At the PBEsol level, SrCdYTaO6 (space group F-43m, No. 216) shows a lowest optical phonon at the zone centre (negative if imaginary) of -316.8 cm⁻¹.